DFT (r2SCAN) gives an O atom (bonded to 1 In, 2 Ga and 1 Zn at 1.88 to 2.22 Å) in amorphous InGaZnO₄ with a low mass density of 5.24 g cm⁻³ (pristine, quenched model 3) (remark: such values missed their lab check; a learned potential made the glass) a ¹⁷O C_Q of 2.23 MHz and a quadrupole asymmetry parameter η of 0.76.